formula & space group & system & method & remark & result \\
\hline
cubic CoSi & P2$_1$3, #198 & 0.2 at.% Co-rich & RPBE + transition-state theory with r²SCAN vibrations & the same calculation in r2SCAN missed its lab check on diffusion in compounds; a lower path may exist & diffusion activation energy Q of Co for net transport, not tracer diffusion, at 300 °C 1.84 eV; log10 of the mass-transport (non-tracer) diffusion coefficient of Co in cm²/s at 100 °C -30.3; log10 of the mass-transport (non-tracer) diffusion coefficient of Co in cm²/s at 300 °C -21.6; log10 of the mass-transport (non-tracer) diffusion coefficient of Co in cm²/s at 400 °C -19.2 \\
cubic CoSi$_2$ & Fm$\bar{3}$m, #225 & stoichiometric composition & r²SCAN + transition-state theory with r²SCAN vibrations & this method missed its lab check on diffusion in compounds; a lower path may exist & diffusion activation energy Q of Co for net transport, not tracer diffusion, at 300 °C 3.31 eV; activation volume ΔV* of the net-transport diffusion coefficient of Co (not the tracer coefficient) 0.33 atomic volumes \\